Within r2SCAN, a Ga atom (bonded to 5 O; to 4 O without the defect; 3.51 Å from the defect) at an O vacancy (charge +2; the missing O was bonded to 3 Ga; nearest metals Ga at 1.9 Å, Ga at 2.4 Å, Ga at 2.7 Å, Ga at 3.0 Å and Ga at 3.2 Å) in amorphous Ga2O3 (remark: such values missed their lab check; a learned potential made the glass) is found to have a C_Q (e²qQ/h) of ⁷¹Ga of -19.2 MHz and an EFG tensor asymmetry of 0.84. The reaction Ge-O + CH3OH → Ge-OCH3 + H-O of one molecule with one Ge-O bond in amorphous GeO2 (at one 1.75 Å bond picked for a low transition state, with the attacked Ge bonded to 4 O, and the leaving O to 2 Ge at an angle of 113° to the bond) was studied in r2SCAN on r2SCAN+rVV10 geometries (remark: not checked against measurements; a learned potential made the glass), where its ΔE(free molecule + empty glass → pre-reaction complex) equals -0.48 eV. Within LAK with a full core hole on r2SCAN geometries, an O atom (neighbours Ga at 1.88 Å (which has 4 O), Ga at 1.90 Å (5 O), Ga at 1.91 Å (4 O); 2.16 Å from the defect) at an O vacancy (charge +2; the missing O was bonded to 2 Ga and 1 Zn; nearest metals Ga at 2.1 Å, Ga at 2.5 Å, Zn at 2.6 Å, Ga at 2.9 Å and Ga at 3.3 Å) in amorphous gallium-zinc oxide (5:1 Ga:Zn) (remark: such values missed their lab check; a learned potential made the glass; includes a lasting rearrangement of the glass) is found to have a shift in the O K-edge absorption threshold with respect to the same atom without the defect of 0.63 eV and an O K-edge XAS centroid shift vs. the same atom in the defect-free structure of -0.42 eV. the polar Pca2₁ phase of ZrO2 with 12.5 cat.% La and 6.25 cat.% Mo (zero external stress, one Zr26La4Mo2O64 SQS supercell, one domain, index 1 for the long axis and 3 for the polar axis, pointing along P relative to fluorite) was studied in r2SCAN (remark: not checked against measurements), where its elastic stiffness C44 equals 62 GPa, its elastic stiffness C55 equals 42 GPa and its elastic stiffness C66 equals 81 GPa.